When MoCl5 adsorbed on a full inhibitor layer of (dimethylamino)trimethylsilane (bound by SiMe3(NMe2) + H* → SiC3H9* + C2H7N; 2.5 per nm²), less one molecule per cell, on SiO<sub>2</sub>(101) (α-cristobalite, 4.9 single SiOH/nm²) (surface cell area 1.63 nm², p = 10 Pa) is calculated with transition-state theory on rev-vdW-DF2//r2SCAN+rVV10 (remark: not checked against measurements; with estimated vibrations), the log10(equilibrium coverage) of the molecularly adsorbed species at 400 °C, as a fraction of sites and with reactions neglected is -8.4.
When HfCl4 adsorbed on a full inhibitor layer of butanethiol (bound by BuSH + OH* → C4H9S* + H2O; 3.8 per nm²), less one molecule per cell, on hydroxylated monoclinic HfO2(-111), with 2.3 terminal OH and 2.3 bridging OH per nm² (1.31 nm² cell, gas at 10 Pa) is calculated with transition-state theory on r2SCAN+rVV10 (remark: not checked against measurements; with estimated vibrations), the log10(equilibrium coverage) of the molecularly adsorbed species at 250 °C, as a fraction of sites and with reactions neglected is 0.0.